Calculated properties

According to r2SCAN molecular dynamics, the recoil ejection of OH from the surface of rearranged form of amorphous HfO2 with F, then modified (added HF: 0.8 per nm²) (kick along the outward normal to the group OH as a whole, which has 2 O-Hf bonds to the surface and whose O lies 2.52 Å below the highest atom, 1.19 nm² cell at 0 K, one trajectory after a recoil of 11.13 eV) (remark: a learned potential made the glass) has a strongest force attracting the OH species back towards the surface of 5.32 eV/Å, an outward z-displacement of OH at the point of maximum force of 1.61 Å, an ejection angle from the surface normal as the OH clears the surface of 31 degrees, an in-plane centre-of-mass kinetic energy of the OH group as it comes free of 0.39 eV, an internal kinetic energy E_kin,int of OH on clearing the surface of 0.08 eV and a total kinetic energy of the slab atoms at the moment the OH comes clear of 1.90 eV.
At the HSE06 level, interstitial C near the nitrided SiO2/4H-SiC(11-20) interface (0.1 Å deep in amorphous SiO2 measured from interface 2, +2 state with 1 H, 1 N and 1 Si neighbours, -2 state with 1 O and 2 Si neighbours) (remark: one site in one model; includes a wider rearrangement of the stack; its rebonding leaves an atom further out short of a bond; the defect moves or rebonds away from this site; this method missed its lab check) shows an effective correlation energy U for defect charge q = 0 of 3.72 eV.